an O vacancy near the interface of orthorhombic Hf0.5Zr0.5O2(100) on amorphous SiO2, 0.7 Å into the orthorhombic Hf0.5Zr0.5O2 from interface 1, at a site bonded to 1 Hf + 1 Zr by DFT-r2SCAN (remark: one site in one model; the same calculation in HSE06 missed its lab check) => trap energy above the o-Hf0.5Zr0.5O2 valence band maximum, +2/+1 transition 3.58 eV, trap energy above the o-Hf0.5Zr0.5O2 valence band maximum, +1/0 transition 4.11 eV
O vacancy near the interface of orthorhombic Hf0.5Zr0.5O2(100) on amorphous Al2O3, mixed Al/Hf/Zr coordination (2/1/1), 0.0 Å inside a-Al2O3 from interface 1 by DFT-HSE06 (remark: one site in one model; this method missed its lab check) => trap energy above the o-Hf0.5Zr0.5O2 valence band maximum, +1/0 transition 4.49 eV, transition level below conduction band of orthorhombic Hf0.5Zr0.5O2 (+1/0) 1.08 eV, E_t − E_v (+1/0), a-Al2O3 4.16 eV, conduction band minimum of amorphous Al2O3 minus the (+1/0) charge transition level 1.28 eV